Task: estimate the r2SCAN+rVV10 result for the reaction O-AlMeCl* + NH3 → O-AlCl(NH2)* + CH4 (co-reactant's ligand exchange; following O-H* + AlMe2Cl → O-AlMeCl* + CH4; the grafted Al is bonded to one O and one OH of the surface) on low-cristobalite SiO$_2$(101) with 4.9 single silanol groups per square nanometre (surface supercell of 1.63 nm²) (remark: the saddle covers only part of the step).
Answer: lower bound on ν‡ (imaginary mode, absolute value) 538 cm⁻¹